{"formula": "RbPbBi", "sg": "P63mc", "xc": "LDA", "incompressibility [GPa]": 24}
{"formula": "TaIrCo2", "sg": "Amm2", "xc": "MACE-MPA-0 (machine-learned potential)", "incompressibility [GPa]": 272}
{"formula": "MoPt5Cu4", "sg": "P4/mmm", "xc": "PET-OMat-S (machine-learned potential)", "incompressibility [GPa]": 195}
{"formula": "In5P3As2", "sg": "C2", "xc": "GFN1-xTB (tight binding)", "incompressibility [GPa]": 61}
{"formula": "Rb2CdTiO4", "sg": "I-4", "xc": "MACE-MPA-0 (machine-learned potential)", "incompressibility [GPa]": 42}
{"formula": "Pb2Ta2O7", "sg": "Fd-3m", "case": "on the lattice of Ca2Ta2O7", "xc": "r2SCAN", "incompressibility [GPa]": 232}
{"formula": "Zn6SSe2Te3", "sg": "Aem2", "xc": "PET-MAD-S 1.6+D3(BJ) (machine-learned potential)", "incompressibility [GPa]": 57}
{"formula": "Ti3TaCo4Ga4", "sg": "Pmm2", "xc": "MACE-MPA-0 (machine-learned potential)", "incompressibility [GPa]": 137}
{"formula": "ScAg2O4", "sg": "I41/a", "xc": "MACE-MPA-0 (machine-learned potential)", "incompressibility [GPa]": 143}
{"formula": "MgCdO2", "sg": "P4/mmm", "xc": "r2SCAN", "incompressibility [GPa]": 156}
{"formula": "Y3RuTl3Ge2", "sg": "P-62m", "xc": "PBEsol", "incompressibility [GPa]": 86}
{"formula": "MnAu9Pt2", "sg": "P4/mmm", "xc": "PET-OMat-S (machine-learned potential)", "incompressibility [GPa]": 147}
{"formula": "Pt5Li4", "sg": "I4/mmm", "xc": "PET-OMat-S (machine-learned potential)", "incompressibility [GPa]": 112}
{"formula": "C7H5P", "sg": "Pc", "case": "on the lattice of C7H5As", "xc": "rVV10", "incompressibility [GPa]": 7}
{"formula": "Ti2MoGe6", "sg": "C222", "xc": "PET-OMAD-S (machine-learned potential)", "incompressibility [GPa]": 134}
{"formula": "Ga5P2As2Sb", "sg": "C2", "xc": "PBEsol", "incompressibility [GPa]": 71}